Calculated properties

According to MACE-MPA-0 (machine-learned potential), tetragonal zirconium oxide has a lowest ω_opt(Γ) (< 0 if imaginary) of -35.79 cm^-1.
According to GGA-PBEsol, Zn2PI (space group #187) has a theoretical density of 5.869 g/cm^3, an average distance from each atom to its closest neighbor of 2.616 Å, a unit-cell edge length a of 3.777 Å, a unit-cell parameter c of 6.611 Å and an average nearest-neighbor distance at the 6-coordinate P site of 2.508 Å.
According to GGA-PBE, GeTiCSn (space group #156) (fixed GeSiCSn cell) has a density of states within about 0.2 eV of the Fermi energy of 0.265 states/eV per atom and a mean carrier speed at the Fermi energy of 1.929 10⁵ m/s.
According to PW91, MgPb2Se2Te (space group #44) (remark: doubtful) has a CBM effective mass of 0.26 m₀.
At the r2SCAN meta-GGA level, cesium hexafluoronickelate(IV) (space group #225) shows a calculated direct band gap of 2.481 eV.
According to GGA-PBEsol, TiCoSi (space group #189) (+1.5% strain along the [0001] axis, no transverse cell relaxation) has a density of states within about 0.2 eV of the Fermi energy of 0.697 states/eV per atom, an energy relative to the unstrained structure of 2.051 meV/atom and a uniaxial stress (+ tensile, − compressive) of 4.605 GPa.
In the lab, unstrained AlN (P63mc) shows a band gap of 6.02 eV. According to GW (G₀W₀@PBE), aluminum nitride ((0001) biaxial strain, ε = +0.75%) has a calculated direct band gap of 5.329 eV.
At the DFT-LDA level, stannite CZTSe ((001) biaxial strain, ε = -0.8%) shows an energy relative to the unstrained structure of 0.690 meV/atom and an average in-plane stress (tensile positive) of -0.607 GPa.
According to CHGNet 0.3.0 (machine-learned potential), Pb3Si3WO12 (space group #146) has a B_0 of 44 GPa.
At the MACE-MPA-0 (machine-learned potential) level, GaAl2As3 (space group #8) (Cm atomic arrangement with 39% mixed pairs) shows a B_0 of 78 GPa.
According to GGA-PBE, Mn3Co3Ga2 (space group #166) (remark: doubtful) has a volume of 12.3 Å³/atom.
At the GFN1-xTB (tight binding) level, In2Ga2AlP5 (space group R3m) shows a B_0 of 70 GPa.